Computed values

Within r²SCAN, Cu substituting for Zn (site 1 of 2) in β-ZnP2 (1 of 8 replaced) (remark: doubtful) is found to have an energy of substitution of 0.5 eV.
Os substituting for Fe (10-fold site) in Fe6B2Si [Immm] (1 of 24 replaced) was studied in r²SCAN, where its energy of substitution equals 0.5 eV.
Within r²SCAN, In substituting for Au (8-fold site) in Ca2Au3Zn4Sn [C222] (1 of 9 replaced) is found to have an energy of substitution of 0.5 eV.
Within PET-OMAD-S (machine-learned potential), Hf substituting for Ca in CaAg2 [Imma] (1 of 8 replaced) is found to have an energy of substitution of 1.7 eV.
Within r2SCAN+rVV10, Ir substituting for Zr in AlB2-type ZrB2 [P6/mmm] (1 of 8 replaced) is found to have an energy of substitution of 5.2 eV.
Within r²SCAN, Te substituting for At in Ca2AgO6At [R3] (1 of 4 replaced) is found to have an energy of substitution of -2.9 eV.
Mg substituting for Sc in Sc2Mn3Al [R-3m] (1 in 8) was studied in r2SCAN+SOC, where its energy of substitution equals 0.9 eV.
Within HSE06, Si substituting for Ga (8-fold site) in MgCo4Ga3 [R-3m] (1 in 12) is found to have an energy of substitution of -0.7 eV.
Vanadium substituting for Co in C15 TaCo2 [Fd-3m] (1 of 16 replaced) was studied in r²SCAN, where its energy of substitution equals -0.2 eV.
Within PET-OMat-S (machine-learned potential), Co substituting for Al (site 2 of 2) in Al4Zr2C5 [C2/m] (1 of 12 replaced) is found to have an energy of substitution of 2.0 eV.
Ga substituting for Al in Pt2CuAl [I4/mmm] (1 of 8 replaced) was studied in MACE-MPA-0 (machine-learned potential), where its energy of substitution equals 0.9 eV.
Al substituting for Ga in Hf5GaSb3 [P63/mcm] (1 in 4) was studied in HSE06, where its energy of substitution equals 0.6 eV.